Simulation summary

We ran PBE0 on a complex of S on the O site and Ta on the Hf site (SO–TaHf) in m-hafnia (remark: the host may rearrange around S_O–Ta_Hf(+7); S_O–Ta_Hf(+7) may not be converged; the host may rearrange around S_O(+6); S_O(+6) may not be converged; a level of S_O–Ta_Hf may be missing) and found that its pair binding energy ((S_O–Ta_Hf)^{+7} from S_O^{+6} + Ta_Hf^{+1}, energy released on pairing) is -1.17 eV.